| Crystal | Space group | Case | Functional | Remark | Result |
|---|---|---|---|---|---|
| amorphous Si$_{2}$N$_{2}$O (1.7 NH$_{2}$/nm², 3.4 OH/nm², 3.4 NH/nm²) | - | reaction N-H* + GeH4 → N-GeH3* + H2, slab cell with a surface area of 1.18 nm² | HSE06-D3(BJ)//r2SCAN+rVV10 | not checked against measurements; its edge-sharing tetrahedra may be unusually reactive; one patch of a glass that a learned potential made; the slab has a lower form | final-state energy with products adsorbed, relative to reactants at infinite separation -0.04 eV; reaction energy including product desorption, relative to the separated reactants 0.05 eV; E$_{des}$ of the gaseous product 0.09 eV |
| amorphous SiO$_{2}$ surface at a coverage of 4.1 OH per nm² | - | W atom (in F3W; bonded to 3 F, and to 3 O of the surface) of the adsorbed product of the step O-H* + (O)2WF4* → (O)3WF3* + HF (earlier: WF6 binds at O-H and loses F as HF, then the grafted group loses F as HF to another O-H), adsorption density 0.69 nm⁻² | r2SCAN on r2SCAN+rVV10 geometries | one small patch, and a learned potential made the glass; the surface is metastable, as it has a lower form; the product may have lower forms; less sure, as electrons probably drifted into a level that the hole pulls down | W Bader charge (core-hole state, incl. hole charge) 3.09 e; adsorbate Bader electron gain in the core-hole state (overstates charge transfer) 0.82 |
| SiC | P6$_{3}$mc | Pb occupying the Si lattice site at a (4,4)-type quadruple Shockley fault lying in the (0001) plane, 4H, Zhdanov symbol read toward the Si-face, q = 0, referenced to its hexagonal site in bulk | r2SCAN (VASP) | not checked against measurements | relative energy of the site in a hexagonally stacked layer 0.9 Å from the fault centre towards the anion-terminated face -0.006 eV; E$_{site}$ at d = 1.6 Å from the fault center (cation-face side, cubic layer) 0.081 eV; relative energy of the site in a cubic-stacked layer 3.5 Å from the fault centre towards the anion-terminated face 0.055 eV; E$_{site}$ at d = 4.1 Å from the fault center (cation-face side, cubic layer) 0.050 eV; relative energy of the site in a cubic-stacked layer 13.5 Å from the fault centre towards the anion-terminated face 0.092 eV |
| Al adatom on the (110) surface of fcc Al | - | bulk-truncated surface | r2SCAN meta-GGA | not checked against measurements; this ideal face wouldn't be stable in equilibrium | attempt frequency ν$_{0}$ (Vineyard) along [$\bar{1}$10] 5.2 THz; absolute value of the imaginary vibrational frequency at the transition state, along [$\bar{1}$10] 2.1 THz |
| surface reaction Ta(NH)I$_{5}$* → TaI$_{5}$* + NH* on the N termination of ε-phase TaN(10$\bar{1}$1) | - | - | RPBE//rev-vdW-DF2 | a pose with a barely broken bond is lower; the path may rise further; the barrier may be far too high, as the path may not begin at the reactant's lowest pose; only an estimate, as no saddle converged; a reactant or product has no intact minimum | activation energy from the adsorbed reactant 0.02 eV |
| the aqueous cleavage of the Ge-N bond of Ge(OH)3-NH2 (a cluster model of the oxidised surface of a nitride of Ge) by HF2⁻ | - | 3 further explicit waters, etchant at 1 mol/L, an alternative to the lowest path found, associative path | LC-ωPBE-D3(BJ)/SMD//B3LYP-D4 | this method missed its lab check | ΔG‡ at 25 °C (maximum rise in G from the reactants or any prior minimum) 35.3 kJ/mol |
| β-Si$_{3}$N$_{4}$ | P6$_{3}$/m | carbon dopant on a silicon site, defect charge +1, Cs point symmetry | HSE06 at r2SCAN's lattice | - | average distance between the defect C atom and 3 neighboring N atoms 1.393 Å |
| gas-phase dissociation SrCp2⁻ → SrCp + Cp⁻ | - | - | ωB97M-V//ωB97X-D3(BJ) | not checked against measurements | energy of dissociation at 0 K 2.31 eV |
| diamond-cubic Ge | - | substitutional nitrogen paired with substitutional silicon, experimental lattice constants, q = +1, C_3v point group | RPBE | - | N-Si bond distance at the defect in the 64-site cell with one k-point 1.912 Å |
| CoBr2 | P-3m1 | - | r2SCAN+rVV10//rev-vdW-DF2 | not checked against measurements; open d shells are described poorly without a U | harmonic formation enthalpy at 298 K relative to solid Co and gaseous Br$_{2}$ at 1 bar -0.854 eV atom⁻¹ |
| reaction Co(iPr-amd)2* → Co(iPr-amd)* + iPr-amd* on Co/Si-terminated CoSi(100) | - | iPr-amd: N,N'-diisopropylacetamidinate | RPBE//rev-vdW-DF2 | may be bound too weakly, as this method favours another spin; the barrier may be far too high, as the path may not begin at the reactant's lowest pose; only an estimate, as no saddle converged | apparent activation energy relative to the gas-phase reactant 1.00 eV |
| clean Mo(110) surface | - | reaction Mo(NMe2)4 → C8H23MoN4* + H* (by C-H scission; Mo(NMe2)4 = tetrakis(dimethylamido)molybdenum) at a full inhibitor layer of acetic acid (bound by AcOH → C2H3O* + O* + ½ H2; 3.9 per nm²), lateral cell area 1.54 nm², under 10 Pa of gas | transition-state theory on optB88-vdW//r2SCAN+rVV10 | not checked against measurements; a product has no bond to the surface, and might desorb; an unconfirmed saddle; assumes that the H is carried off; the adsorbed precursor is ionized, so this holds only at about one per cell; with estimated vibrations | log10 of the site-normalized net reaction rate in s⁻¹ at 150 °C, with competing channels neglected -4.1; log10 of the site-normalized net reaction rate in s⁻¹ at 250 °C, with competing channels neglected -3.8; log10 of the site-normalized net reaction rate in s⁻¹ at 350 °C, with competing channels neglected -4.0 |